compound	space group	system	functional	remark	result
transition state of the gas-phase protolysis Ru(C2H5)Cp(CO)2 + CH3CH2OH → Ru(CH3CH2O)Cp(CO)2 + C2H6	-	on the singlet potential energy surface	ωB97X-D3(BJ)	-	imaginary frequency magnitude 1037 cm-1; Ru–H bond length (additional bond between the reactants) 1.86 angstrom; Mayer bond order of the additional Ru–H bond between the two reactants 0.18; Hirshfeld charge of the first reactant fragment 0.19 e
amorphous InGaZnO4 with one O atom replaced by Cl	-	-	DD-PBE0	a learned potential made the glass; not checked against measurements; a lower hop is often missed; one hop doesn't show how mobile it is	σ_site of the lowest single-jump barrier for Cl migration, charge +1 0.87 eV
Al(CH3)3 on Al-terminated Al3Ta(110) with 17.2 preadsorbed Al atoms per nm²	-	A = 1.4 nm²	r2SCAN+rVV10//rev-vdW-DF2	the same calculation in rev-vdW-DF2 missed its lab check on clean surfaces	energy of adsorption (negative = exothermic) -0.72 eV
bare TiC(100)	-	ordered monolayer of the phosphonic acid C8H19O3P (R-PO(OH)2 → RPO3H* + ½ H2, R = octyl), 3.57 molecules per nm², 1 per cell	rev-vdW-DF2	this kind of calculation missed its lab check; such changes were mostly too negative	ΔΦ -0.18 eV
AlAs	F-43m	under a constant hydrostatic tension of 2 GPa, in shear on (111) along [11-2], other stresses relaxed, stress and strain counted from the hydrostatic state	RPBE	not checked against measurements; another distortion may set in much earlier	ideal shear strength (first maximum of the true stress) 6.00 GPa; γ_eng at τ_peak 38.5 %
one boron atom introduced into the amorphous Al60Ti40 structure	-	not ZPE-corrected, mean across cells	RPBE on rescaled r2SCAN geometries	not checked against measurements; a learned potential made the glass	Q_perm per atom, from α-rhombohedral B 1.06 eV
SiCl3I* → SiCl2I* + Cl* on Co/Si-terminated CoSi2(110)	-	-	rev-vdW-DF2	a lower path, on which other bonds change too, may exist	length of the breaking Si-Cl bond in the transition state 2.42 angstrom; imaginary frequency of the transition state (magnitude, rigid slab) 182 cm-1; q_Bader(ads) at the TS -0.48 e; ZPE correction to Ea,fwd -0.05 eV
gaseous ReF3	-	name: rhenium trifluoride	binary-encounter-Bethe (BEB) theory on G0W0 levels//ωB97X-D3(BJ)	not checked against measurements	⟨σ_ion v⟩ for Maxwellian electrons at kT_e = 2 eV 3.1e-16 m³/s; ⟨σ_ion v⟩ for Maxwellian electrons at kT_e = 3 eV 2e-15 m³/s; ⟨σ_ion v⟩ for Maxwellian electrons at kT_e = 5 eV 1.1e-14 m³/s; ⟨σ_ion v⟩ for Maxwellian electrons at kT_e = 10 eV 5.6e-14 m³/s
wurtzite ZnO:La with 8.33% cation-site substitution and 4.17% of cation sites vacant for charge compensation	-	stress-free, one Zn42La4O48 SQS, homogeneous ferroelectric reversal along the path through the layered-hexagonal nonpolar reference	r2SCAN+rVV10	-	average displacement of the anions with respect to the cations 1.318 angstrom; average effective charge carried by an anion during switching -2.00 e
Al1 N1 Ti2	P6_3/mmc, hexagonal	Os diffusing by the vacancy mechanism, replacing aluminum, with an aluminum-site vacancy as its partner	optB86b-vdW on r2SCAN geometries	not checked against measurements; activation energies built on it missed their lab check	barrier to migration parallel to the (001) plane 0.98 eV; peak energy of the highest impurity–vacancy exchange step, measured from the most strongly bound impurity–vacancy pair 0.98 eV
Ga-Zn-O in the amorphous phase (Ga:Zn at. ratio 1:1)	-	Zn atom (bonded to 4 O at 1.90 to 2.15 Å), non-defective cell, melt-quench realization 3	HSE06 on r2SCAN geometries	such values missed their lab check; a learned potential made the glass	⁶⁷Zn quadrupole coupling constant (C_Q) -30.2 MHz
amorphous Ga-Zn oxide (Ga:Zn = 2:1)	-	Ga atom (neighbours O at 1.82, 1.83, 1.84 and 2.05 Å; nearest metal Ga at 3.01 Å; 2.62 Å from the defect) at an O vacancy (charge +2; the missing O was bonded to 2 Ga and 1 Zn; nearest metals Zn at 1.8 Å, Ga at 2.1 Å, Ga at 2.6 Å, Zn at 3.0 Å and Ga at 3.3 Å)	LAK on r2SCAN geometries	such values missed their lab check; a learned potential made the glass	⁷¹Ga quadrupole coupling C_Q (eQV_zz/h) 27.2 MHz; asymmetry ηQ of the quadrupole coupling tensor 0.24
acid hydrolysis of the Si–C bond in the low-k organosilicate cluster model Si(CH3)(OH)2-CH3 by aqueous H3O⁺	-	adduct-free direct alternative to the lowest reaction path identified, at 1 M etchant with 3 more explicit waters	r2SCAN-D4/SMD//B3LYP-D4	this method missed its lab check; probably too high, as the hydronium must stay beside the bond	ΔG‡(25 °C, largest rise from reactants or any earlier minimum) 160.3 kJ/mol
second intermediate state on the reaction path for Si–O bond rupture by HF in water-solvated SiF3-OSi(OH)3 (cluster model for SiO2)	-	2 further explicit waters, etchant at 1 mol/L, associative path; at this point: adduct	B3LYP-D4/C-PCM	-	r(Si–O_leaving) 1.908 angstrom
alpha-SnO	P4/nmm, tetragonal	K(Sn)-Y(Sn) pair, charge 0, atom: K with 4 O at 2.61 to 2.66 Å, part of the defect	r2SCAN ΔSCF	such values missed their lab check, which had only other elements	K 2p binding energy minus that of potassium substituting for tin in charge state -1 0.21 eV; initial-state term of ΔEB(K 2p) (reference: K on the Sn site, defect charge -1) 0.19 eV; core-hole screening contribution to the K 2p binding-energy shift with respect to substitutional K_Sn with charge -1 0.02 eV
Ta	Im-3m, cubic	Ar(i) center, preferred site, Ar with 6 neighboring Ta, referenced to gas-phase Ar	r²SCAN	not checked against measurements	solution energy E_sol excluding zero-point energy 8.62 eV; E_sol (with ZPE) 8.68 eV
(101)-oriented alpha-cristobalite SiO2 with 4.9 Q3 Si-OH surface sites per nm²	-	band of the rock of CH3 bonded to Si (mixed with the antisymmetric Si-C stretch of CH3 bonded to Si; the 3rd highest in wavenumber of 3 such; 2 modes per cell) at the reacting site before the step O-SiMe3* + SiCl4 → O-SiCl3* + SiMe3Cl (earlier: SiMe3(NMe2) binds at O-H and loses NMe2 as HNMe2), simulation cell of 1.6 nm²	GGA-PBEsol	such values missed their lab check in r2SCAN+rVV10; less sure, as it couples to atoms that were held	ω_harm (intensity-weighted mean) 641 cm-1
reaction Al(dmap)I2* → Al(dmap)I* + I* on Al/Cu-terminated η2-CuAl(001) (axes b < c < a)	-	dmap: 1-dimethylamino-2-propoxide	optB88-vdW//rev-vdW-DF2	the same calculation in rev-vdW-DF2 missed its lab check	reaction barrier measured from the adsorbed reactant 0.21 eV; saddle-point energy with respect to the gaseous reactant -2.35 eV
H2* splitting into 2 H* on Rh(111) precovered with 2.5 MeCp per nm²	-	A = 1.57 nm²	harmonic transition-state theory on r2SCAN+rVV10//rev-vdW-DF2	the same calculation in rev-vdW-DF2 missed its lab check on clean surfaces' barriers; no saddle, as the path falls straight to the products; the slab's lower magnetic state isn't used	log10 of the reverse rate coefficient in s⁻¹ per surface site at 300 °C, for unit coverages of the reacting species 6.7
excess Ni atom in non-crystalline Zn2SiO4	-	in the 0 charge state, mean over the most stable site of each cell	PBEsol on r2SCAN geometries	not checked against measurements; a learned potential made the glass; charge or spin leaves the guest in some cells	solution energy relative to bulk Ni 1.55 eV; solution energy (atomic Ni reference) -3.90 eV
atom of iodine bound to the silicon-terminated (10-12) face of TaSi2 already covered with 15.7 fluorine atoms per square nanometer	-	A = 1.53 nm²	rev-vdW-DF2	the surface itself rearranges; the layer rearranges into a lower form than its reference; the layer has a lower arrangement that the search missed; the search may have missed a lower arrangement of the layer; may include a further rebuilding of the surface	shortest adsorbate-to-substrate I–Si bond distance 2.45 angstrom
reaction SiH3CH3* → CH3* + SiH3* on Co/Si-terminated CoSi(100) precovered with 3.4 CH2CHCH2 per nm²	-	A = 1.17 nm²	r2SCAN+rVV10//rev-vdW-DF2	not checked against measurements; the layer rearranges into a higher form than its reference, and a lower one may exist; the slab's lower magnetic state isn't used	reaction energy E_rxn, non-interacting separate adsorbates 0.21 eV
non-crystalline Ga2O3	-	Ga atom (bonded to 4 O; 3.96 Å from the defect) at an O vacancy (charge +2; the missing O was bonded to 3 Ga; nearest metals Ga at 2.2 Å, Ga at 2.5 Å, Ga at 2.5 Å, Ga at 3.0 Å and Ga at 3.6 Å)	r²SCAN	not checked against measurements; a learned potential made the glass; without the cell's charged background, about 0.2 eV higher per unit of positive charge; with the core hole its sign may differ	initial-state Ga 1s core-level binding energy shift relative to the Ga average in the defect-free film 0.04 eV; initial-state Ga 1s core-level shift (CLS) from the same atom's binding energy in the pristine structure -0.08 eV
reaction Al(CH3)2(Cp)* → Al(CH3)(Cp)* + CH3* on Al-terminated NiAl(100)	-	-	r2SCAN+rVV10//rev-vdW-DF2	this method puts whole depositions too far uphill; an adsorbate's ring lies on the surface, and has nearly left its metal	reaction energy E_rxn, non-interacting separate adsorbates -0.21 eV
4H-polytype SiC(0001) with every topmost Si atom bearing one OH	-	ordered monolayer of the aminosilane C15H35NSi (O-H* + R-SiMe2(NMe2) → O-SiMe2R* + HNMe2, R = undecyl), packing density 2.44 molecules/nm², 1 per supercell	rev-vdW-DF2	this kind of calculation missed its lab check; on the hexagonally stacked one of this polytype's two terraces; such changes were mostly too negative; the uncoated slab has two close forms, which differ in work function	coating-induced work function change Δφ from the vacuum level shift under flat-band conditions -0.23 eV
fluorinated w-ZnO(10-10), 11.9 F nm⁻²	-	C atom (bonded to 3 H and Si; one of 2 alike) of intact adsorbed SiMe2(NMe2)2, θ = 0.75 nm⁻²	PBEsol ΔSCF on r2SCAN+rVV10 geometries	its lab check passed, but had no case like this; the surface is metastable, as it has a lower form; a bond of the surface opens	C 1s core-level binding energy (CLBE, from the surface's pre-adsorption vacuum level, aligned to one measured peak) 290.92 eV
monoclinic HfO2	-	S(O)-Y(Hf) pair, charge +3, on the O site with 3 Hf at 2.04 to 2.14 Å, atom: S with 3 O at 1.64 to 2.02 Å, 3 Hf at 2.52 to 3.03 Å and 1 Y at 3.09 Å, part of the defect	r2SCAN ΔSCF	such values missed their lab check, which had only other elements	S 2p binding energy minus that of sulfur substituting for oxygen in charge state 0 5.71 eV; initial-state term of ΔEB(S 2p) (reference: S on the O site, defect charge 0) 5.52 eV; core-hole screening contribution to the S 2p binding-energy shift with respect to substitutional S_O with charge 0 0.19 eV
near-interface C_Si defect in SiO2/4H-SiC(1-100)	-	interface 2, site 1.3 Å inside 4H-SiC, with 3 C and 1 O nearest neighbours bonded	HSE	one site in one model	net spin magnetic moment in charge state +1 1 μB; length of the shortest bond formed by the C atom, with O, charge state +1 1.313 angstrom; intrinsic atomic orbital charge, C atom, q = +1 0.41 e; maximum on-site spin moment from Hirshfeld partitioning, on C, charge state +1 0.54 μB
rutile GeO2	-	F(O)-Ga(Ge) pair, q = 0	r²SCAN	-	mean QTAIM charge q(O) of 2 atoms 3.5 Å from the centre of the defect -1.28 e; Bader partial charge q on one oxygen atom lying 3.6 Å from the defect center -1.28 e; Bader partial charge q on one germanium atom lying 3.6 Å from the defect center 2.59 e; Bader partial charge q on one oxygen atom lying 4.6 Å from the defect center -1.30 e
In-Ga-O in the amorphous phase (In:Ga at. ratio 2:1)	-	O atom (of a hydroxyl; neighbours In at 2.20 Å (which has 6 O), In at 2.20 Å (7 O), In at 2.48 Å (6 O); H at 0.989 Å; 0.99 Å from the defect) at interstitial H (charge +1; as a hydroxyl; nearest metals In at 2.5 Å, In at 2.6 Å, Ga at 2.6 Å, In at 3.0 Å and In at 3.3 Å)	HSE06 ΔSCF on r2SCAN geometries	a learned potential made the glass; without the cell's charged background, about 0.2 eV higher per unit of positive charge	O 1s XPS binding energy shift vs. the mean over O atoms in the defect-free film 1.33 eV
bare α-Al2O3(0001)	-	ordered monolayer of the thiol C12H23F3S (R-SH → RS* + H*, R = 12,12,12-trifluorododecyl, H* on a surface anion)	r2SCAN+rVV10 on rev-vdW-DF2 geometries	not checked against measurements; a small difference, which magnifies errors; at one density or more, protons moved, so the layer isn't quite the equation's product; at one density or more, includes a rearrangement of the surface; at one density or more, a surface atom has sunk, which raises the work function, and another form may be as low	ΔE_rxn per additional molecule for a coverage change from 3.41 to 3.83 nm⁻² (exothermic if negative) -3.0 eV
surface reaction CH3CH2OH_ads → CH3CHOH_ads + H_ads on Mo(110) with 10.7 × 10¹⁴ cm⁻² of preadsorbed O	-	A = 1.12 nm²	harmonic transition-state theory on r2SCAN+rVV10//rev-vdW-DF2	the same calculation in rev-vdW-DF2 missed its lab check on clean surfaces' barriers; the layer has a lower arrangement that the search missed; any barrier to entering the layer is left out	common logarithm of the reaction probability per surface collision from the gas phase at 300 °C, layer blocking not included -3.5